First-principles data

compound	case	method	remark	solute energy on the TiN fracture surface minus that on a substitutional site in bulk CuAl2 [eV]
substitutional Sn on the Cu sublattice at the Al-terminated θ-CuAl2(001)/TiN(001) coincidence interface	interfacial solute density of one atom per 0.72 nm², 1:4 surface cells in coincidence at 0°, TiN side strained by 0.3% and 0.3%	DFT (r2SCAN)	not checked against measurements; an idealized interface, with no sites tried inside the TiN	-0.57